DFT results

PET-MAD-S 1.6 (machine-learned potential) run on K2SiAs2 (space group Ibam, no. 72) finished: ΔH_f = -0.6 eV/atom